First-principles data

| Crystal | Space group | Case | Functional | Remark | Result |
|---|---|---|---|---|---|
| cubic Lu-Nb-Al compound LuNbAl4 | F-43m | - | DFT (PBEsol) | - | VRH shear modulus G 89.63 GPa; modulus of elasticity (Hill average) 213.7 GPa; elastic tensor component C11 242.8 GPa; elastic tensor component C12 52.30 GPa; elastic tensor component C44 86.07 GPa; νH 0.192 |
| BaNi3Ga2 | P6/mmm | - | DFT (PBEsol) | - | bulk modulus B 104 GPa |
| rocksalt barium telluride | - | (001)-plane biaxial strain: -0.75% | DFT (PBEsol) | - | lowest zone-center optical phonon frequency (negative if imaginary) 93.29 cm-1; lattice thermal conductivity (κxx + κyy + κzz)/3 at 300 K 8.615 W/m-K; in-plane (⊥ c) lattice thermal conductivity at 300 K 9.050 W/m-K; c-axis lattice thermal conductivity at 300 K 7.745 W/m-K; mean phonon thermal conductivity κph at 300 K, excluding phonon-isotope scattering 8.851 W/m-K |
| trigonal tantalum titanium vanadium carbide (TaTi4VC3) | P3m1 | - | HSE06 hybrid DFT | - | theoretical E_gap 0.00 eV |
| monoclinic lanthanum yttrium oxide (La3YO8) | Cm | using the YLu3O8 cell parameters | MACE-MPA-0 (machine-learned potential) | - | lowest zone-center optical phonon frequency (negative if imaginary) 68.50 cm-1 |
| Rb2AuF | Cmcm | - | CAM-B3LYP | without LO-TO splitting | highest phonon wavenumber at q = 0 (without LO–TO splitting) 239 cm-1 |
| tetragonal Mg2 Si1 Sn1 | I4/mmm | - | PET-MAD-S 1.6 (machine-learned potential) | - | atomic volume 20.1 A^3/atom |
| tetragonal silicon disulfide | - | +1.6% (001) biaxial strain, out-of-plane dimension fixed | evGW0@r2SCAN | - | theoretical E_gap 4.99 eV |
| monoclinic Cd2 Pb2 Se1 Te3 | Pm | - | SevenNet-0 (machine-learned potential) | - | VRH shear modulus G 3.56 GPa; modulus of elasticity (Hill average) 10.19 GPa; νH 0.432; vL (polycrystal) 2.143 km/s; transverse sound velocity vt of the polycrystalline aggregate 0.743 km/s; elastic Debye temperature θD 76.56 K |
| CaHgBr2 | R-3m | - | HSE06 hybrid DFT | - | theoretical E_gap 3.82 eV |
| orthorhombic strontium iridium oxide (Sr2IrO3) | Immm | using the Ba2IrO3 cell parameters | DFT (PBEsol) | - | lowest zone-center optical phonon frequency (negative if imaginary) 61.42 cm-1 |
| tetragonal Hf-Pd-Cu compound HfPdCu | P4/nmm | - | r2SCAN meta-GGA | - | atomic volume 16.0 A^3/atom |
| orthorhombic barium calcium beryllium antimonide (BaCaBeSb2) | Cmc21 | external pressure of 0.5 GPa | DFT (PBEsol) | - | atomic volume 28.6 A^3/atom |
| half-Heusler ZnNiSb | - | - | r2SCAN+rVV10 | - | heat of formation -0.24 eV/atom |
| monoclinic lutetium aluminum bromide (LuAlBr6) | C2 | - | r2SCAN0 | - | theoretical E_gap 5.79 eV |
| tetragonal Cu2 O4 Si1 | I-42d | (001)-plane biaxial strain: -0.8% | HSE03 | doubtful | theoretical E_gap 2.16 eV |